{"compound": "FeS5Th2", "space_group": "C2/c", "method": "r2SCAN and HSE06", "ε∞": 7.70, "vibrational part of the static dielectric constant": 14.8, "refr. index": 2.77, "optical birefringence": 0.083, "normal-incidence reflectivity from ε∞": 0.221, "αe [Å³ per formula unit]": 28.5}
{"compound": "Ca5FP3", "space_group": "P63/mcm", "method": "r²SCAN", "remark": "has imaginary modes", "ε∞": 7.47, "refr. index": 2.73, "optical birefringence": 0.173, "normal-incidence reflectivity from ε∞": 0.216, "αe [Å³ per formula unit]": 31.2, "highest polar LO phonon frequency [cm⁻¹]": 370}
{"compound": "Li2W2O7", "space_group": "P-1", "method": "r²SCAN", "ε∞": 3.48, "vibrational part of the static dielectric constant": 5.87, "refr. index": 1.86, "optical birefringence": 0.204, "normal-incidence reflectivity from ε∞": 0.091, "αe [Å³ per formula unit]": 14.7}
{"compound": "CsIn3F10", "space_group": "Pmma", "method": "r²SCAN", "ε∞": 2.33, "refr. index": 1.52, "optical birefringence": 0.020, "normal-incidence reflectivity from ε∞": 0.043, "αe [Å³ per formula unit]": 15.8, "highest polar LO phonon frequency [cm⁻¹]": 591}
{"compound": "CuGaZrSe3", "space_group": "Cmcm", "method": "r²SCAN", "remark": "has imaginary modes", "ε∞": 13.7, "refr. index": 3.71, "optical birefringence": 0.553, "normal-incidence reflectivity from ε∞": 0.331, "αe [Å³ per formula unit]": 25.6, "highest polar LO phonon frequency [cm⁻¹]": 248}
{"compound": "La2O6ScV", "space_group": "P21/c", "method": "r2SCAN+U and HSE06", "ε∞": 4.60, "vibrational part of the static dielectric constant": 21.4, "refr. index": 2.14, "optical birefringence": 0.055, "normal-incidence reflectivity from ε∞": 0.133, "αe [Å³ per formula unit]": 16.6}
{"compound": "AlNOZn", "space_group": "Pca21", "method": "r²SCAN", "ε∞": 4.23, "vibrational part of the static dielectric constant": 4.13, "refr. index": 2.06, "optical birefringence": 0.188, "normal-incidence reflectivity from ε∞": 0.120, "αe [Å³ per formula unit]": 5.95}
{"compound": "Br7P", "space_group": "Pnma", "method": "r2SCAN and r2SCAN+rVV10", "ε∞": 4.92, "vibrational part of the static dielectric constant": 4.92, "refr. index": 2.22, "optical birefringence": 0.335, "normal-incidence reflectivity from ε∞": 0.143, "αe [Å³ per formula unit]": 34.7}
{"compound": "AlAs", "space_group": "P42/mnm", "method": "HSE06", "ε∞": 7.81, "refr. index": 2.79, "optical birefringence": 0.051, "normal-incidence reflectivity from ε∞": 0.224, "αe [Å³ per formula unit]": 7.94, "measured": "AlAs (F-43m): refractive index = 3.18 (near the band-gap wavelength); AlAs (sphalerite, F-43m): electronic permittivity = 8.16 (extrapolated to high frequency)"}
{"compound": "GeHgSe", "space_group": "Pmn21", "method": "r2SCAN and r2SCAN+rVV10", "ε∞": 13.6, "vibrational part of the static dielectric constant": 5.32, "refr. index": 3.69, "optical birefringence": 0.321, "normal-incidence reflectivity from ε∞": 0.329, "αe [Å³ per formula unit]": 15.2}
{"compound": "orthorhombic CaGeO3 perovskite", "method": "HSE06", "ε∞": 3.86, "refr. index": 1.97, "optical birefringence": 0.006, "normal-incidence reflectivity from ε∞": 0.106, "αe [Å³ per formula unit]": 6.03}
{"compound": "zinc-blende MgSe", "method": "r2SCAN and r2SCAN+rVV10", "ε∞": 4.24, "vibrational part of the static dielectric constant": 2.37, "refr. index": 2.06, "optical birefringence": 0.000, "normal-incidence reflectivity from ε∞": 0.120, "αe [Å³ per formula unit]": 6.46, "measured": "MgSe (phase not stated): refractive index = 2.42 (at 589 nm); MgSe (rock salt, Fm-3m): electronic permittivity = 5.9"}
{"compound": "Ba3MgO8Si2", "space_group": "P-3", "method": "r²SCAN", "ε∞": 3.28, "vibrational part of the static dielectric constant": 15.9, "refr. index": 1.81, "optical birefringence": 0.018, "normal-incidence reflectivity from ε∞": 0.083, "αe [Å³ per formula unit]": 20.5}
{"compound": "Mg3O8V2", "space_group": "R-3m", "method": "r²SCAN", "ε∞": 3.47, "vibrational part of the static dielectric constant": 5.25, "refr. index": 1.86, "optical birefringence": 0.039, "normal-incidence reflectivity from ε∞": 0.091, "αe [Å³ per formula unit]": 15.3}
{"compound": "Ag3NaO2", "space_group": "Ibam", "method": "r²SCAN", "ε∞": 6.05, "vibrational part of the static dielectric constant": 1.93, "refr. index": 2.46, "optical birefringence": 0.179, "normal-incidence reflectivity from ε∞": 0.178, "αe [Å³ per formula unit]": 14.2}
{"compound": "Ba5SSe4", "space_group": "Immm", "method": "HSE06", "ε∞": 4.60, "refr. index": 2.14, "optical birefringence": 0.001, "normal-incidence reflectivity from ε∞": 0.132, "αe [Å³ per formula unit]": 46.1}
{"compound": "F6GaNb", "space_group": "R-3", "method": "HSE06", "ε∞": 2.43, "refr. index": 1.56, "optical birefringence": 0.054, "normal-incidence reflectivity from ε∞": 0.048, "αe [Å³ per formula unit]": 10.9}
{"compound": "Eu2HoO6Ta", "space_group": "P21/c", "method": "HSE06", "ε∞": 4.44, "refr. index": 2.11, "optical birefringence": 0.019, "normal-incidence reflectivity from ε∞": 0.127, "αe [Å³ per formula unit]": 17.6}
{"compound": "GeTe4Zn2", "space_group": "I-42m", "method": "HSE06", "ε∞": 8.65, "refr. index": 2.94, "optical birefringence": 0.070, "normal-incidence reflectivity from ε∞": 0.243, "αe [Å³ per formula unit]": 36.3}
{"compound": "GdLu3S6", "space_group": "P21/m", "method": "r2SCAN and PBEsol", "ε∞": 7.66, "vibrational part of the static dielectric constant": 9.36, "refr. index": 2.77, "optical birefringence": 0.055, "normal-incidence reflectivity from ε∞": 0.220, "αe [Å³ per formula unit]": 36.5}
{"compound": "CrO6PtSb", "space_group": "P42nm", "method": "r2SCAN+U and PBEsol+U", "ε∞": 6.71, "vibrational part of the static dielectric constant": 4.75, "refr. index": 2.59, "optical birefringence": 0.233, "normal-incidence reflectivity from ε∞": 0.196, "αe [Å³ per formula unit]": 15.3}
{"compound": "Ag2F6Ti", "space_group": "P-31m", "method": "HSE06", "ε∞": 2.73, "refr. index": 1.65, "optical birefringence": 0.003, "normal-incidence reflectivity from ε∞": 0.061, "αe [Å³ per formula unit]": 11.4}
{"compound": "IP7Sr2", "space_group": "P213", "method": "r2SCAN and r2SCAN+rVV10", "ε∞": 6.51, "vibrational part of the static dielectric constant": 5.45, "refr. index": 2.55, "optical birefringence": 0.000, "normal-incidence reflectivity from ε∞": 0.191, "αe [Å³ per formula unit]": 38.1}
{"compound": "Cl6OSr4", "space_group": "P63mc", "method": "HSE06", "ε∞": 2.91, "refr. index": 1.70, "optical birefringence": 0.007, "normal-incidence reflectivity from ε∞": 0.068, "αe [Å³ per formula unit]": 25.6}
{"compound": "BO6Y3", "space_group": "Cmc21", "method": "r²SCAN", "ε∞": 3.76, "vibrational part of the static dielectric constant": 10.6, "refr. index": 1.94, "optical birefringence": 0.036, "normal-incidence reflectivity from ε∞": 0.102, "αe [Å³ per formula unit]": 13.9}
{"compound": "KO4PZn", "space_group": "Pna21", "method": "r²SCAN", "remark": "has imaginary modes", "ε∞": 2.49, "refr. index": 1.58, "optical birefringence": 0.036, "normal-incidence reflectivity from ε∞": 0.050, "αe [Å³ per formula unit]": 8.05, "highest polar LO phonon frequency [cm⁻¹]": 1179}
{"compound": "NiO2Rb2", "space_group": "I4/mmm", "method": "r2SCAN+U and HSE06", "ε∞": 2.80, "vibrational part of the static dielectric constant": 3.57, "refr. index": 1.67, "optical birefringence": 0.173, "normal-incidence reflectivity from ε∞": 0.063, "αe [Å³ per formula unit]": 10.1}
{"compound": "FeMg7O16Si4", "space_group": "P-1", "method": "HSE06", "ε∞": 2.77, "refr. index": 1.66, "optical birefringence": 0.048, "normal-incidence reflectivity from ε∞": 0.062, "αe [Å³ per formula unit]": 25.9, "measured": "Mg1.750Fe0.250SiO4 (alloy, olivine, Pnma): refractive index = 1.6726 (single crystal, at 589 nm, middle principal value, natural crystal, Fe includes minor Mn, Abbe crystal refractometer)"}
{"compound": "Li2NiO3", "space_group": "C2/m", "method": "HSE06", "ε∞": 5.93, "refr. index": 2.44, "optical birefringence": 0.604, "normal-incidence reflectivity from ε∞": 0.175, "αe [Å³ per formula unit]": 7.01}
{"compound": "CoMnO4", "space_group": "Pmc21", "method": "r2SCAN+U+rVV10 and HSE06", "ε∞": 7.40, "vibrational part of the static dielectric constant": 5.68, "refr. index": 2.72, "optical birefringence": 1.315, "normal-incidence reflectivity from ε∞": 0.214, "αe [Å³ per formula unit]": 9.92}
{"compound": "F6In2MnZn", "space_group": "Fm-3m", "method": "r2SCAN+U and HSE06", "remark": "has imaginary modes", "ε∞": 3.46, "refr. index": 1.86, "optical birefringence": 0.000, "normal-incidence reflectivity from ε∞": 0.091, "αe [Å³ per formula unit]": 15.7, "highest polar LO phonon frequency [cm⁻¹]": 426}
{"compound": "K2S5", "space_group": "P212121", "method": "HSE06", "ε∞": 3.93, "refr. index": 1.98, "optical birefringence": 0.120, "normal-incidence reflectivity from ε∞": 0.108, "αe [Å³ per formula unit]": 21.0}